Simulation summary

Co4GePd4Si3 (I4mm, #107) was studied in r²SCAN, where its lowest Γ-point phonon frequency excluding acoustic modes (imaginary reported as negative) equals 70.47 cm^-1.
CaO4Sr (C2, #5) was studied in MACE-MPA-0 (machine-learned potential), where its lowest Γ-point phonon frequency excluding acoustic modes (imaginary reported as negative) equals 118.3 cm^-1.
Mg2NSc (R-3m, #166) was studied in DFT-LDA, where its lowest Γ-point phonon frequency excluding acoustic modes (imaginary reported as negative) equals 64.34 cm^-1.
NiPd6 (C2/m, #12) was studied in EAM (force field), where its lowest Γ-point phonon frequency excluding acoustic modes (imaginary reported as negative) equals 92.95 cm^-1.
Na5NpO6 (C2/m, #12) (+2.25% biaxial strain in the (100) plane) was studied in GGA-PBEsol, where its lowest Γ-point phonon frequency excluding acoustic modes (imaginary reported as negative) equals 46.49 cm^-1, its average ε_∞ equals 3.366 and its directionally averaged long-wavelength refractive index equals 1.835.
Al3NbRu4 (P4/mmm, #123) was studied in HISS, where its lowest Γ-point phonon frequency excluding acoustic modes (imaginary reported as negative) equals 162.6 cm^-1.
HfN2OZr (I4mm, #107) was studied in GGA-PBEsol, where its lowest Γ-point phonon frequency excluding acoustic modes (imaginary reported as negative) equals 168.0 cm^-1.
Within r²SCAN, Pt2Ag3 (I4/mmm) is found to have a lowest Γ-point phonon frequency excluding acoustic modes (imaginary reported as negative) of 51.47 cm^-1.
Within PET-OMAD-S (machine-learned potential), AsLiSr (P63/mmc, #194) is found to have a lowest Γ-point phonon frequency excluding acoustic modes (imaginary reported as negative) of 86.10 cm^-1.
RhTeZn (F-43m, #216) was studied in GGA-PBEsol, where its lowest Γ-point phonon frequency excluding acoustic modes (imaginary reported as negative) equals 140.6 cm^-1.
GeMo6Sn (P4/mmm, #123) was studied in GGA-PBEsol, where its lowest Γ-point phonon frequency excluding acoustic modes (imaginary reported as negative) equals -61.62 cm^-1.
Co4FePd4 (C2/m, #12) was studied in GGA-PBEsol, where its lowest Γ-point phonon frequency excluding acoustic modes (imaginary reported as negative) equals 96.42 cm^-1.
Within PET-MAD-S 1.6 (machine-learned potential), Ca2Mg5Si3 (P4mm, #99) is found to have a lowest Γ-point phonon frequency excluding acoustic modes (imaginary reported as negative) of 87.57 cm^-1.
Within MACE-MPA-0 (machine-learned potential), Ni4PtRu (C2/m, #12) is found to have a lowest Γ-point phonon frequency excluding acoustic modes (imaginary reported as negative) of 111.6 cm^-1.
Fe8MnPt3 (Pmmm, #47) was studied in GGA-PBEsol (remark: not the ground state), where its lowest Γ-point phonon frequency excluding acoustic modes (imaginary reported as negative) equals 68.00 cm^-1.
Within PET-OMAD-S+D3(BJ) (machine-learned potential), C10H16O5 (P1, #1) (at 1 GPa) is found to have a lowest Γ-point phonon frequency excluding acoustic modes (imaginary reported as negative) of 74.38 cm^-1.
Within GGA-PBEsol, CuLaP (P63/mmc, #194) is found to have a lowest Γ-point phonon frequency excluding acoustic modes (imaginary reported as negative) of 107.6 cm^-1.
Co4Cu5Ni (P2/m) was studied in PET-OMat-S (machine-learned potential), where its lowest Γ-point phonon frequency excluding acoustic modes (imaginary reported as negative) equals 63.15 cm^-1.
Within MACE-MPA-0 (machine-learned potential), AsCsIn (C2/m, #12) is found to have a lowest Γ-point phonon frequency excluding acoustic modes (imaginary reported as negative) of 46.23 cm^-1.
Within r²SCAN, La2Pd6In (P-3m1) is found to have a lowest Γ-point phonon frequency excluding acoustic modes (imaginary reported as negative) of 74.46 cm^-1.
Within PET-MAD-S 1.6 (machine-learned potential), SrMgCu2As2 (P-3m1) is found to have a lowest Γ-point phonon frequency excluding acoustic modes (imaginary reported as negative) of 65.29 cm^-1.
Within PET-OMat-S (machine-learned potential), V7Mo (I4/mmm) is found to have a lowest Γ-point phonon frequency excluding acoustic modes (imaginary reported as negative) of 133.1 cm^-1.
Within MACE-MPA-0 (machine-learned potential), TlGaO2 (Ima2) is found to have a lowest Γ-point phonon frequency excluding acoustic modes (imaginary reported as negative) of 45.99 cm^-1.
Hf2Mn (I4/mmm) was studied in PET-OMat-S (machine-learned potential), where its lowest Γ-point phonon frequency excluding acoustic modes (imaginary reported as negative) equals 82.90 cm^-1.